{"compound": "Cu4Ga3AlSe8", "space_group": "P1, No. 1", "method": "DFT (r2SCAN)", "remark": "signs depend on the cell's orientation", "piezoelectric strain coefficient (d31) [pC/N]": 0.1, "piezoelectric strain coefficient (d32) [pC/N]": 0.1, "piezoelectric strain coefficient (d33) [pC/N]": -0.2, "piezoelectric strain coefficient (d34) [pC/N]": 0.1, "piezoelectric strain coefficient (d35) [pC/N]": -0.2, "piezoelectric strain coefficient (d36) [pC/N]": -0.1}
{"compound": "ZrSe5", "space_group": "Cmcm", "method": "r2SCAN + spin-orbit coupling", "remark": "The undoped crystal's own electrons and holes change the coefficient by 10 μV/K or more up to 10¹⁸ per cm³ at 300 K, up to 10¹⁹ at 600 K and up to 10²⁰ at 900 K, and the second set's often at heavier doping and lower temperature too. Those values, of which some even have their sign reversed, hang on the gap, and on giving electrons and holes the same relaxation time. r2SCAN usually makes a gap too narrow. HSE06 gives these bands a gap of 0.19 eV", "undoped Seebeck coefficient with scattering by density of states (300 K) [μV/K]": -5, "undoped Seebeck coefficient with scattering by density of states (600 K) [μV/K]": 17, "undoped Seebeck coefficient with scattering by density of states (900 K) [μV/K]": 21}
{"compound": "pyrite-type GeN2", "system": "n-type carriers", "method": "r2SCAN + spin-orbit coupling", "highest power factor over relaxation time (300 K) [×10¹⁰ W/(m K² s)]": 24, "highest power factor over relaxation time (600 K) [×10¹⁰ W/(m K² s)]": 63, "highest power factor over relaxation time (900 K) [×10¹⁰ W/(m K² s)]": 100}
{"compound": "2H-molybdenum disulfide", "method": "HSE06 + spin-orbit coupling", "undoped Seebeck coefficient with scattering by density of states (900 K) [μV/K]": 690}
{"compound": "Sr6P3N", "space_group": "R-3, No. 148", "method": "r2SCAN+rVV10", "rms displacement at 298 K (Sr, c) [Å]": 0.132, "rms displacement at 298 K (Sr, perpendicular to c) [Å]": 0.111, "rms displacement at 298 K (P, c) [Å]": 0.137, "rms displacement at 298 K (P, perpendicular to c) [Å]": 0.109, "rms displacement at 298 K (N, c) [Å]": 0.121, "rms displacement at 298 K (N, perpendicular to c) [Å]": 0.108}
{"compound": "MnSc2TiO6", "space_group": "R3, No. 146", "method": "r2SCAN+U and HSE06", "static dielectric constant": 20.9}
{"compound": "2H-MoSe2", "space_group": "P63/mmc", "system": "at 600 K", "method": "r2SCAN+rVV10", "median speed (heat carriers along the best direction) [km/s]": 2.5, "median lifetime (heat carriers along the best direction) [ps]": 14}
{"compound": "HfCuSiAs", "space_group": "P4/nmm", "method": "DFT (r2SCAN)", "highest phonon frequency [cm-1]": 350, "mean phonon frequency [cm-1]": 187, "Debye temperature of the mean phonon frequency [K]": 360, "widest phonon gap [cm-1]": 0, "zero point energy [meV/atom]": 34.9, "isochoric specific heat at 298 K [J/(g K)]": 0.267}
{"compound": "CdZnTeSe", "space_group": "I2_12_12_1, No. 24", "system": "free holes", "method": "r2SCAN + spin-orbit coupling", "remark": "The undoped crystal's own electrons and holes change the coefficient by 10 μV/K or more up to 10¹⁸ per cm³ at 900 K, and the second set's often at heavier doping and lower temperature too. Those values hang on the gap, and on giving electrons and holes the same relaxation time. r2SCAN usually makes a gap too narrow. HSE06 gives these bands a gap of 1.41 eV", "Seebeck coefficient at 900 K (doping 1e+18 per cm³) [μV/K]": 628, "Seebeck coefficient at 900 K (doping 1e+19 per cm³) [μV/K]": 442, "Seebeck coefficient at 900 K (doping 1e+20 per cm³) [μV/K]": 255, "Seebeck coefficient at 900 K (doping 1e+21 per cm³) [μV/K]": 110}
{"compound": "Rb2Al2Sb2O7", "space_group": "P-3m1, No. 164", "method": "DFT (r2SCAN)", "rms displacement at 298 K (O, c) [Å]": 0.130, "rms displacement at 298 K (O, perpendicular to c) [Å]": 0.115}
{"compound": "PtSe", "space_group": "P4_2/mmc, No. 131", "method": "r2SCAN + spin-orbit coupling", "remark": "The undoped crystal's own electrons and holes change the coefficient by 10 μV/K or more up to 10¹⁸ per cm³ at 300 K, up to 10¹⁹ at 600 K and up to 10²⁰ at 900 K, and the second set's often at heavier doping and lower temperature too. Those values hang on the gap, and on giving electrons and holes the same relaxation time. r2SCAN usually makes a gap too narrow. HSE06 gives these bands a gap of 1.07 eV", "undoped conductivity over relaxation time (a, 300 K) [×10¹⁸ per Ω m s]": 0.011, "undoped conductivity over relaxation time (a, 600 K) [×10¹⁸ per Ω m s]": 0.51, "undoped conductivity over relaxation time (a, 900 K) [×10¹⁸ per Ω m s]": 2.3, "undoped conductivity over relaxation time (c, 300 K) [×10¹⁸ per Ω m s]": 0.022, "undoped conductivity over relaxation time (c, 600 K) [×10¹⁸ per Ω m s]": 0.88, "undoped conductivity over relaxation time (c, 900 K) [×10¹⁸ per Ω m s]": 3.6}
{"compound": "Cu3TiO4", "space_group": "P2_1/c, No. 14", "method": "r2SCAN+U and HSE06", "strongest infrared line [cm-1]": 404, "strongest infrared line's intensity [km/mol]": 1646, "total infrared intensity [km/mol]": 6764, "highest polar longitudinal frequency [cm-1]": 733}
{"compound": "ordered BiTe0.5S2.5", "space_group": "Cmcm, No. 63", "method": "r2SCAN + spin-orbit coupling", "remark": "The undoped crystal's own electrons and holes change the coefficient by 10 μV/K or more up to 10¹⁹ per cm³ at 600 K and up to 10²⁰ at 900 K, and the second set's often at heavier doping and lower temperature too. Those values, of which some even have their sign reversed, hang on the gap, and on giving electrons and holes the same relaxation time. r2SCAN usually makes a gap too narrow. HSE06 gives these bands a gap of 0.59 eV", "undoped carriers of each sign (300 K) [per cm³]": 1.9e+16, "undoped carriers of each sign (600 K) [per cm³]": 2.5e+18, "undoped carriers of each sign (900 K) [per cm³]": 1.6e+19}
{"compound": "HfZrTiPd4As4", "space_group": "Pm, No. 6", "method": "DFT (r2SCAN)", "rms displacement along one axis at 0 K (Hf) [Å]": 0.031, "rms displacement along one axis at 0 K (Zr) [Å]": 0.036, "rms displacement along one axis at 0 K (Ti) [Å]": 0.044, "rms displacement along one axis at 0 K (Pd) [Å]": 0.038, "rms displacement along one axis at 0 K (As) [Å]": 0.038}
{"compound": "PtGeS3", "space_group": "C2/m, No. 12", "method": "r2SCAN+rVV10", "isochoric specific heat at 298 K [J/(g K)]": 0.300}
{"compound": "SmTl", "space_group": "Pm-3m, No. 221", "method": "DFT (r2SCAN)", "strongest Raman line efficiency [×10⁻⁹ per cm per sr]": 0, "total Raman efficiency [×10⁻⁹ per cm per sr]": 0}